First-principles data

Crystal; Case; Method; Remark; ¹⁷O quadrupolar coupling constant C_Q [MHz]
a-InGaZnO4 (low density, 5.24 g/cc); "O atom (bonded to 1 In, 1 Ga and 1 Zn; 3.68 Å from the defect) at interstitial H (charge -1; as H on metal; nearest metals In at 1.8 Å, Zn at 2.7 Å, Zn at 2.7 Å, Ga at 2.9 Å and Ga at 3.3 Å)"; LAK on r2SCAN geometries; "such values missed their lab check; a learned potential made the glass; usually not the lowest form at this charge"; 5.05